Computed values

DFT (r2SCAN) predicts that As₂BaO₈Zn₂ (space group P2₁/c) has an effective mass of holes in a direction inclined at 10° to [101̄] of 26 m0, an effective mass of holes in a direction inclined at 14° to [101] of 32 m0 and a m*_h,b of 36 m0. hybrid DFT (HSE06) gives AgAlO₇P₂ (space group P2₁/c) a computed minimum vertical gap between the valence and conduction bands of 5.32 eV and a computed band gap in the presence of spin-orbit coupling of 5.24 eV. r2SCAN+rVV10 gives Br₈CsNbTl₂ (space group P2/m) an EFG tensor eigenvalue V_zz for Nb of -4.12 ×10²¹ V/m², a η of the EFG at Nb of 0.14, a Nb NQCC (absolute value) of 31.9 MHz and a position of the highest-frequency peak in the niobium NQR spectrum of 5.31 MHz. DFT (r2SCAN) gives MnAs4 (space group C2/m) a 3d orbital population per Mn atom (occupied states) of 5.5, a centre of gravity of the occupied Mn 3d states with respect to the Fermi energy of -3.37 eV, a 4s orbital population per As atom (occupied states) of 1.7, a centre of gravity of the occupied As 4s states with respect to the Fermi energy of -11.43 eV, a 4p orbital population per As atom (occupied states) of 3.4 and a centre of gravity of the occupied As 4p states with respect to the Fermi energy of -3.94 eV. r2SCAN+rVV10 gives C₁₂H₈CuMo₃N₄O₁₁ (space group P1̄) an average net Bader charge per Cu atom of 1.27 e, an average net Bader charge per Mo atom of 2.74 e, an average net Bader charge per C atom of 0.39 e, an average net Bader charge per O atom of -1.00 e, an average net Bader charge per N atom of -1.05 e and an average net Bader charge per H atom of 0.12 e. hybrid DFT (HSE06) predicts that AgH₆IrLi₂ (space group P3̄m1) has a computed band gap E_g of 3.05 eV. DFT (r2SCAN) predicts that MgO₆PtTe (space group P3̄1c) has a mean atoms-in-molecules (AIM) basin volume for Mg of 5.1 Å³, a mean atoms-in-molecules (AIM) basin volume for Pt of 12.4 Å³, a mean atoms-in-molecules (AIM) basin volume for Te of 8.6 Å³ and a mean atoms-in-molecules (AIM) basin volume for O of 12.7 Å³. r2SCAN+U gives F₃Fe₄O₅ (space group P1̄) a formation energy relative to the convex hull of 83 meV/atom and a ρ of 4.66 g/cm³.